* (100) UFe₂CSi surface (Cmcm, #63), 3.7 Å thick film: GGA-PBEsol surface formation energy 2.52 J/m^2
* Zr₂Ir₂NiCuAl₂ (P4̄m2, #115), neutral Ir-on-Al antisite defect, supercell size: 32 atoms, reference: pure elements: LDA (remark: doubtful: it includes the strain energy of another functional's geometry) E_form 1.41 eV
* wurtzite ZnSe (P6₃mc, #186), Ta replacing Zn, 12.5% Ta doping: r²SCAN net spin magnetization integrated over the cell 2.969 Bohr magnetons, largest local spin magnetic moment μ_spin 1.535 Bohr magnetons
* (100) CaAuCuGe₂ surface (I4̄m2, #119), 6.3 Å thick film: r²SCAN+SOC N(E) within ~0.2 eV of EF 0.358 states/eV per atom
* V3Cr5 (P4/mmm), (110) surface, 10.1 Å film: HISS work function 4.82 eV
* YNi₃AuB (P3̄1m, #162), C replacing B, 1/6 substitution: PBEsol+DMFT maximum long-time d-shell magnetic moment in the paramagnetic phase 0.058 Bohr magnetons, instantaneous d-shell moment (maximum over sites) 1.030 Bohr magnetons
* Ca5Au4Ge (P4/mmm): r²SCAN N(E) within ~0.2 eV of EF 0.559 states/eV per atom
* inverse Heusler Mn2FeAl (F-43m): r²SCAN total magnetic moment per atom 2.27 Bohr magnetons per atom
* Ni2AlP (P21/c), (010) surface, 5.4 Å film: HSE06 work function 4.93 eV
* CaPS3 (P21/c), Ge substituting for P, 1 in 8: HSE06 lattice parameter along the a axis 6.616 angstrom, cell parameter along the b axis 7.346 angstrom, lattice parameter c 11.20 angstrom, doped-site bond distance d_avg, averaged over the 4 nearest neighbours 2.248 angstrom, ΔV/V (per-atom volumes) 0.930 %
* Cs2VF4 (I4/mmm), (100) surface, 8.5 Å film: r²SCAN (remark: not the ground state) valence band maximum below the vacuum level 1.41 eV
* Mg₂Cd₄S₃Se₃ (P2/m, #10), Te replacing Se (next to 2 Cd and 4 Mg), 1/6 substitution: HSE06 computed widest DOS gap near the Fermi level EF 0.719 eV, computed electronic gap between occupied and empty levels 0.719 eV
* (0001) CdO surface (P6₃/m, #176), 7.4 Å thick film: PBEsol+D3(BJ) electron affinity (EA) 4.75 eV
* Ru₂Si (Pnma, #62), Mn replacing Ru (site 2 of 2), 1/16 substitution: HSE06 (remark: doubtful: it includes the strain energy of another functional's geometry) substitution energy E_sub 0.33 eV
* Ni₂InGa₂, (101̄0)-oriented film, with a thickness of about 11 Å, orientation given in the ordered crystal's own axes: r²SCAN work function 4.76 eV
* (101̄0) MnGe surface (P6/mmm, #191), 11.6 Å thick film: r²SCAN+rVV10 total magnetic moment per atom 1.30 Bohr magnetons per atom
* Au₆Si (P4/mmm, #123), neutral Si vacancy, 28-atom supercell: GGA-PBEsol N(E) within ~0.4 eV of EF 0.308 states/eV per atom
* (001) CoPt surface (P4/nmm, #129), 7.2 Å thick film: HSE06 (remark: doubtful: the cells may be in different spin or electronic states, so their differences needn't come from the stated change) total magnetic moment per atom 1.18 Bohr magnetons per atom
* Zn₂HfO₄ (Pbam, #55), Ta replacing Hf, 1/4 substitution: GGA-PBEsol (remark: doubtful: two programs disagree under PBEsol) substitution energy E_sub 3.12 eV
* NiAs-type PtSn (P63/mmc), Ir substituting for Pt, 1 in 16: vdW-DF-cx (remark: doubtful: it includes the strain energy of another functional's geometry) substitution energy E_sub 0.67 eV
* ordered WS₁.₅Te₀.₅ (P2/m, #10), neutral Te-on-W antisite defect (next to 5 S and 1 Te), 24-atom supercell: MGGAC (remark: doubtful: the moment doesn't fit the electron count, so bands are partly filled on this k-mesh) net spin magnetization integrated over the cell 0.630 Bohr magnetons, largest local spin magnetic moment μ_spin 0.206 Bohr magnetons
* MgHgZn₂Se₃S (Cm, #8): HSE06 heat of formation -0.87 eV per atom
* Hf₃ZrS₂Se₆ (Pm, #6), 2D sheet, 1 monolayer: mTASK electron affinity (EA) 4.53 eV
* Pd₄Ga₃Ge (R3, #146): r²SCAN lattice parameter along the a axis 6.976 angstrom, lattice parameter c 8.486 angstrom
* Na₂PdO₃ (C2/m, #12), neutral Pd vacancy, supercell size: 36 atoms, reference: pure elements: HSE06 (remark: doubtful: it includes the strain energy of another functional's geometry) E_form 6.86 eV
* (100) TiAgIn surface (C2/m, #12), 14.3 Å thick film: HSE12 computed band gap 0.00 eV
* Ag₇Al (I4/mmm, #139): GGA-PBEsol compression modulus 119 GPa
* SiBi₄Te₇ (P3̄m1, #164), Sn replacing Bi (site 1 of 2), 1/16 substitution: r²SCAN (remark: doubtful: it includes the strain energy of another functional's geometry) substitution energy E_sub 0.21 eV
* Mn₂HfSnO₆ (R3, #146), Ga replacing Mn (6-fold site), 1/8 substitution: r²SCAN (remark: doubtful: the moment doesn't fit the electron count, so bands are partly filled on this k-mesh) computed widest DOS gap near the Fermi level EF 1.654 eV, computed electronic gap between occupied and empty levels 0.000 eV
* AgZnPS4 (I-4): GGA-PBEsol elastic tensor component C33 60.67 GPa, elastic tensor component C44 24.12 GPa, highest Γ-point phonon frequency of the simulation cell 526.1 cm⁻¹, ν (Hill average) 0.310, isotropic aggregate VP 4.175 km/s, vt (polycrystal) 2.189 km/s
* InGa₂Al₂P₅ (I4̄m2, #119), neutral P vacancy (next to 2 Al and 2 Ga), supercell size: 30 atoms, reference: pure elements: MACE-MPA-0 (machine-learned potential) (remark: doubtful) E_form 3.20 eV
* (101̄0) Sc₃Pt₂Sn₃ surface (P6̄2m, #189), 19.3 Å thick film: r²SCAN+SOC (remark: doubtful: it includes the strain energy of another functional's geometry) surface formation energy 1.43 J/m^2